r2SCAN+rVV10 run on amorphous SiO2 surface bearing 4.1 OH groups per nm², reaction C6H6O3P* + H* → PhPO3H2 at a full inhibitor layer of phenylphosphonic acid (bound by PhPO3H2 + OH* → PC6H6O3* + H2O; 3.4 per nm²), supercell area of 1.45 nm² (remark: one patch of a glass that a learned potential made; the slab has a lower form) finished: length of the new O-Si bond in the product = 1.68 Å